DFT results

Within r²SCAN, Ag₆F₁₂Hf in R3̄ is found to have an elastic modulus c15 of -1.2 GPa.

Within r²SCAN, AlBa₄Ga₄ in P4₂/n is found to have a minimum Ga–Al interatomic distance of 2.62 angstrom and a minimum Ba–Al interatomic distance of 3.33 angstrom.

CsF₆FeIn in C2 was studied in r2SCAN+U, where its electric field gradient Vzz at In equals 3.14 ×10²¹ V/m², its (Vxx − Vyy)/Vzz at the In site equals 0.08, its In NQCC (absolute value) equals 58.7 MHz and its highest nuclear quadrupole resonance frequency of indium equals 9.78 MHz.

Within r2SCAN+U, O₄SnV in Cmmm is found to have a density of states effective mass for electrons of 6.2 m_0, an effective density of states for electrons at room temperature of 3.9e+20 cm⁻³, a separation between the lowest conduction band and the next one of the same spin of 0.50 eV, an absolute energy difference between the majority- and minority-spin conduction band edges of 0.82 eV, a mh* of 2.3 m_0 and a hole DOS effective mass of 3.0 m_0.

Within GW (G0W0 from r2SCAN), Ag₂S₃Si in P2₁/c is found to have a calculated lowest direct bandgap of 2.84 eV, a Z(VBM) of 0.77, a QP weight at the CBM of 0.80, a calculated Eg^SOC of 2.62 eV and a calculated lowest direct bandgap including spin-orbit interaction of 2.82 eV.

Within r²SCAN, Ga₃Ni₁₂Sn in P4/mmm is found to have a Bader partial charge averaged over Ni sites of -0.16 e, a Bader partial charge averaged over Ga sites of 0.45 e and a Bader partial charge averaged over Sn sites of 0.60 e.

Au₄Mg₂YZr in P4/mmm was studied in r²SCAN, where its PDOS(EF) of yttrium 4d orbitals per eV per atom of Y equals 0.93, its PDOS(EF) of zirconium 4d orbitals per eV per atom of Zr equals 1.40 and its PDOS(EF) of gold 5d orbitals per eV per atom of Au equals 0.10.

CaHfNi₄Si₄ in P4/mmm was studied in r²SCAN, where its calculated energy band gap equals 0.00 eV.

Within r²SCAN, NbRuRhGa in F-43m is found to have a real part ε1 of the complex permittivity for 633 nm light of 23 and an imaginary part of the dielectric function at 633 nm of 21.

Within r²SCAN, CoCuGaNi in F4̄3m is found to have an average spin moment ms per Co site including the moments it induces of 1.38 μB.

K2Mn2(P2O7)F2 in Pbcn was studied in r2SCAN+U, where its density of states effective mass for electrons equals 0.52 m_0, its effective density of states for electrons at room temperature equals 9.3e+18 cm⁻³, its separation between the lowest conduction band and the next one of the same spin equals 0.93 eV, its mh* equals 12 m_0, its hole DOS effective mass equals 9.9 m_0 and its effective DOS Nv (T = 300 K) equals 7.8e+20 cm⁻³.

MgRuY₄Zn₂ in R3̄m was studied in r²SCAN, where its mean interband ε″ (800–2500 nm) equals 30.